Simulation summary

Cu2GeTe3 (Cm, #8) | SOGGA11 | density of states N(E) averaged over approximately EF ± 0.4 eV 0.403 states/eV per atom
ordered PtS0.6Se1.2Te0.2 (P3m1, #156) | N12 | density of states N(E) averaged over approximately EF ± 0.4 eV 0.295 states/eV per atom
Fe4N3 (I4/mmm), spins ferromagnetic | r2SCAN | density of states N(E) averaged over approximately EF ± 0.4 eV 0.699 states/eV per atom | degree of spin polarisation around EF -24.78 % | largest atomic spin magnetic moment 2.712 μ_B
intermetallic La8IrRuZn6 (Cmmm, #65), 3 GPa | OFR2 | density of states N(E) averaged over approximately EF ± 0.4 eV 0.756 states/eV per atom
intermetallic InSnCu2 (P-3m1, #164), P-3m1-ordered, unlike-pair fraction 50% | r²SCAN+SOC | density of states N(E) averaged over approximately EF ± 0.4 eV 0.327 states/eV per atom
intermetallic Ag3Rh3Ir6Al4 (Cm, #8), 8 GPa | r2SCAN | density of states N(E) averaged over approximately EF ± 0.4 eV 0.782 states/eV per atom
ordered YNi4Si0.5Ge0.5 (Immm, #71), under biaxial strain of -1% in the (001) plane | PBEsol | density of states N(E) averaged over approximately EF ± 0.4 eV 0.645 states/eV per atom | E(ε) − E(0) 2.597 meV atom⁻¹ | average in-plane stress (σxx + σyy)/2 (tensile > 0) -3.195 GPa
CaMgPb2P4 (calcium magnesium lead phosphide) (Ama2, #40) | AM05 | density of states N(E) averaged over approximately EF ± 0.4 eV 0.289 states/eV per atom
Li2GaMnSe4 (lithium gallium manganese selenide) (P2/m, #10), ferromagnetic (001) planes stacked antiferromagnetically | r2SCAN | density of states N(E) averaged over approximately EF ± 0.4 eV 0.226 states/eV per atom | largest atomic spin magnetic moment 3.878 μ_B
intermetallic Sc3CoAg2 (Cmmm, #65), (001) biaxial strain, ε∥ = +2.4%, ε⊥ = 0 | PBEsol | density of states N(E) averaged over approximately EF ± 0.4 eV 0.814 states/eV per atom | E(ε) − E(0) 13.10 meV atom⁻¹ | average in-plane stress (σxx + σyy)/2 (tensile > 0) 4.825 GPa
MgZr2Pt9 (P4/mmm), +2% biaxial strain in the (110) plane | r2SCAN | density of states N(E) averaged over approximately EF ± 0.4 eV 0.538 states/eV per atom | E(ε) − E(0) 15.43 meV atom⁻¹ | average in-plane stress (σxx + σyy)/2 (tensile > 0) 7.517 GPa
intermetallic MgZrRuRh (P-43m, #215) | HSE06 | density of states N(E) averaged over approximately EF ± 0.4 eV 0.366 states/eV per atom
intermetallic Ti6CrNi5 (Cmmm, #65) | r2SCAN | density of states N(E) averaged over approximately EF ± 0.4 eV 1.155 states/eV per atom
intermetallic Ag12Al5Zn (P-62m, #189) | HISS | density of states N(E) averaged over approximately EF ± 0.4 eV 0.168 states/eV per atom
MoSn3S6Se2 (C2/m, #12), 2 GPa | PBEsol | density of states N(E) averaged over approximately EF ± 0.4 eV 0.495 states/eV per atom
Ir2CoRuSi2 (iridium cobalt ruthenium silicide) (P3m1, #156) | HSE06 | density of states N(E) averaged over approximately EF ± 0.4 eV 0.401 states/eV per atom
VW3Se8 (vanadium tungsten selenide) (Imm2, #44) | rev-vdW-DF2 | density of states N(E) averaged over approximately EF ± 0.4 eV 0.344 states/eV per atom
WPO4F (C2/c, #15), (001) biaxial strain, ε∥ = +2%, ε⊥ = 0 | r2SCAN | density of states N(E) averaged over approximately EF ± 0.4 eV 0.695 states/eV per atom | E(ε) − E(0) 4.345 meV atom⁻¹ | average in-plane stress (σxx + σyy)/2 (tensile > 0) 3.129 GPa
MgMnCu4Al2 (P4/mmm), on the lattice of MgMnCu4Zn2 | PBEsol | density of states N(E) averaged over approximately EF ± 0.4 eV 0.377 states/eV per atom | largest atomic spin magnetic moment 3.136 μ_B
ZrSi6C3Ge4 (Imm2) | PBEsol | density of states N(E) averaged over approximately EF ± 0.4 eV 0.304 states/eV per atom
intermetallic BaCa2Zn11 (Immm, #71), strained +3.38% in shear between [001] and [100] | HSE06 | density of states N(E) averaged over approximately EF ± 0.4 eV 0.304 states/eV per atom | E(ε) − E(0) 1.533 meV atom⁻¹ | shear stress σs 0.734 GPa
Y3Li4Ge4 (yttrium lithium germanide) (Immm, #71), in the Y3Cu4Ge4 lattice | HISS | density of states N(E) averaged over approximately EF ± 0.4 eV 0.174 states/eV per atom
ordered ScHf0.5Zr1.5Zn3 (I4mm, #107), under biaxial strain of -1% in the (001) plane | PBEsol | density of states N(E) averaged over approximately EF ± 0.4 eV 0.747 states/eV per atom | E(ε) − E(0) 0.527 meV atom⁻¹ | average in-plane stress (σxx + σyy)/2 (tensile > 0) -0.652 GPa
ZrTi2SnS8 (zirconium titanium tin sulfide) (C2/m, #12) | GFN1-xTB (tight binding) | density of states N(E) averaged over approximately EF ± 0.4 eV 0.496 states/eV per atom | G_Hill 19.97 GPa | E_VRH 50.29 GPa | Poisson's ratio νH in the Hill approximation 0.259 | polycrystalline longitudinal elastic wave velocity vl 3.894 km s⁻¹ | transverse wave speed cT in a polycrystalline solid 2.221 km s⁻¹